DFT-r2SCAN gives Pb2Sc2O5 (space group C2/m) a m_e* of 0.80 m₀.